DFT results

Within MACE-MPA-0 (machine-learned potential), CrHfN6Zr4 (C2/m) (remark: without LO-TO splitting) is found to have a highest zone-center phonon frequency of 674 cm⁻¹. Within HSE06 hybrid DFT, AgPd2Zn (P4/mmm) (initial structure: P4/mmm) (remark: without LO-TO splitting) is found to have a highest zone-center phonon frequency of 206 cm⁻¹.